| Compound | System | Theory | Remark | Apparent activation energy relative to the separated reactants [eV] | Energy barrier with respect to the adsorbed state [eV] | ΔE_TS = E_TS(with inhibitor) − E_TS(without inhibitor), best site on each surface [eV] |
|---|---|---|---|---|---|---|
| methylated amorphous SiO2 (a model of SiOCH), with 2.8 Si-CH3 and 1.4 OH per nm² | reaction O-H* + Ru(cymene)(chd) → O-Ru(cymene)(chd·H)* (Ru(cymene)(chd) = (1,3-cyclohexadiene)(p-cymene)ruthenium) at a full inhibitor layer of acetic acid (bound by AcOH + OH* → C2H3O2* + H2O; 0.7 per nm²), 1.45 nm² cell | ωB97M-V//r2SCAN+rVV10 | not checked against measurements; from a constrained structure, not a true saddle; one patch of a glass that a learned potential made; the slab may have a lower form | 1.20 | 2.09 | 1.29 |